| formula | space group | method | volume [Å³ per atom] |
|---|---|---|---|
| monoclinic rubidium rhodium oxide Rb4RhO4 | C2/m, #12 | r2SCAN+rVV10 | 20.5 |
| tetragonal vanadium silver silicide VAgSi2 | P4/mmm, #123 | HSE | 14.7 |
| tetragonal ZrTiZn2Cu2In2 | P-4m2, #115 | GGA-PBEsol | 16.1 |
| monoclinic Zn3CdSeS2Te | Cm, #8 | r2SCAN+D3(BJ)-ATM | 23.7 |